Simulation summary

compound  space group  system  method  remark  result
Zr6Al2InN3  Cmcm  -  SCAN+rVV10  doubtful: it includes the strain energy of another functional's geometry  mixing energy relative to Zr2InN and Zr2AlN in the P63/mmc structure 2.958 meV/atom
Li4Sr4AsP3  Pm  -  DFT-PBEsol  doubtful  low-frequency dielectric constant 19.1
TaRu3Ni3Al5  P4mm  Ag atom occupying a Ru lattice site (Ag_{Ru}) (next to 8 Al, 1 Ni and 5 Ru), 1 in 12  DFT-PBEsol  -  density of states within about 0.4 eV of the Fermi energy 0.517 states/eV per atom
BeHgS2  Pmn21  -  DFT-PBEsol  -  lowest optical phonon frequency at Γ (imaginary shown as negative) 27.22 cm⁻¹
InGaSTe  R3m  -  r²SCAN+D3(BJ)  -  mean atomic volume 28.5 Å³/atom
Zn4SSeTe2  Amm2  -  SevenNet-l3i5 (machine-learned potential)  -  Voigt–Reuss–Hill shear modulus 20.49 GPa; Hill-averaged Young's modulus 54.48 GPa; max. Γ phonon freq. (computed cell) 252.2 cm⁻¹; ν_H 0.329; aggregate compressional wave velocity V_P 3.981 km s⁻¹; transverse sound velocity v_t of the polycrystalline aggregate 2.008 km s⁻¹
Ta6Nb  R-3  -  DFT-PBEsol  -  K_0 204 GPa
AuInSb  P3m1  -  hybrid DFT (HSE06)  -  calculated VBM–CBM gap 0.00 eV
Hf2TiSe6  P-31m  sheet, 1 layer  r²SCAN+D3(BJ)  -  valence band maximum below the vacuum level 5.70 eV
CdHg5SeTe5  P1  neutral vacant Te site (Va_{Te}) (site 5 of 5), 24-atom cell  DFT-PBEsol  -  calculated occupied-unoccupied gap 0.052 eV; calculated largest spacing between adjacent energy levels near the Fermi level 0.216 eV
layered perovskite Sr2RuO4  -  Cl atom occupying an O lattice site (Cl_{O}) (next to 1 Ru), 1 in 20  DFT (LDA)  doubtful: it includes the strain energy of another functional's geometry  ΔE_sub 1.80 eV
BaSr2Mn2Si4O14  C2  neutral Si vacancy (site 2 of 2), 46-atom cell  hybrid DFT (HSE06)  doubtful  calculated largest spacing between adjacent energy levels near the Fermi level 2.019 eV; calculated occupied-unoccupied gap 2.019 eV; net spin magnetisation per cell 12 μB; maximum local spin moment 3.455 μB